Calculated properties

Crystal	Space group	System	Functional	Remark	¹⁴N isotropic hyperfine coupling constant [MHz]	Dipolar hyperfine coupling T of ¹⁴N (A∥ = A_iso + 2T) [MHz]
wurtzite AlN	No. 186	Be_Al–C_N, charge +1, spin 1/2, about Cs symmetry, nucleus: N with 1 C at 1.53 Å, 1 Be at 1.68 Å and 2 Al at 2.02 Å, 1.53 Å from the atom with the most spin	r2SCAN on HSE06 geometries	this charge is never the stable one; in a test radical the isotropic part was over 25% off the all-electron value	8.14	6.38